| crystal | symmetry | system | theory | result |
|---|---|---|---|---|
| GaMg3 | Fmmm | - | DFT-PBEsol | volume 20 A^3/atom |
| In2Ag2STe3 | C2 | - | PET-OMat-S (machine-learned potential) | enthalpy of formation -0.3 eV atom⁻¹ |
| CaF2 | Fm-3m | Pb substituting for Ca, 1 in 16 | DFT-PBEsol | substitution energy E_sub 5.1 eV |
| AlRu4Hf3 | R-3m | neutral Al antisite on the Hf site (Al_Hf) (14-fold site), 32-atom supercell, referenced to the pure elements | PET-OMAD-S (machine-learned potential) | E_f 0.5 eV |